- Cr3B2 in No. 127: r²SCAN resistivity times mean free path along worst axis 16.6 ×10⁻¹⁶ Ω m², spin polarisation of current -27 %
- FeSe2F2 in Cmmm: r2SCAN+rVV10 resistivity times mean free path along worst axis 79.4 ×10⁻¹⁶ Ω m²
- Au2AgMg8 in No. 71: r²SCAN resistivity times mean free path along worst axis 17.5 ×10⁻¹⁶ Ω m²
- Cu2LaSr in No. 160: r2SCAN+rVV10 resistivity times mean free path along worst axis 38.7 ×10⁻¹⁶ Ω m²